Calculated properties

SevenNet-0 (machine-learned potential) run on AuPd4W in Pmmm, no. 47 (remark: without LO-TO splitting) finished: highest Γ-point phonon frequency = 190 cm^-1